Calculated properties

| Crystal | Space group | System | Method | Result |
|---|---|---|---|---|
| ordered Sn0.25Ge0.75 | Cmcm | (001) slab, 8.3 Å film with H-terminated surfaces | r2SCAN meta-GGA | calculated minimum direct band gap 1.391 eV |
| Ti4Ir3 | P-1 | neutral Ir vacancy (site 2 of 3), 28-atom cell | DFT (PBEsol) | density of states within about 0.4 eV of the Fermi energy 0.795 states/eV per atom |
| Ir2NP3 | P21 | - | DFT-LDA | heat of formation -0.51 eV/atom |
| Ca3Au9Sn2 | C2/m | Sc substituting for Ca (18-fold site), 1 in 6 | r²SCAN+D3(BJ) | ΔE_sub 0.12 eV |
| Cd2HgTe6Zn3 | P31m | - | DFT-LDA | hole conductivity effective mass (directional harmonic mean) 0.150 mₑ; GH 16.54 GPa; E_Hill 44.77 GPa; max. Γ phonon freq. (computed cell) 186.8 cm-1; isotropic Poisson ratio (VRH) 0.353; longitudinal acoustic velocity (polycrystalline average) 3.408 km s⁻¹ |
| Hg3In2GaTe3I3 | P31m | - | MACE-MPA-0+D3(BJ) (machine-learned potential) | heat of formation -0.40 eV/atom |
| CoCs3H6 | Fm-3m | (110) slab, t_film = 9.3 Å | HSE06 hybrid DFT | EA 1.42 eV |
| SrZn5 | P6/mmm | - | r2SCAN meta-GGA | density of states within about 0.4 eV of the Fermi energy 0.361 states/eV per atom |